Computed values

Crystal, Symmetry, Method, Volume [Å³/atom]
TiGe, F4̄3m, PW91, 24.9